Simulation summary

With DFT (PBEsol), we obtain for Co3Zn2B2 (space group Cmmm) a calculated band gap of 0.00 eV.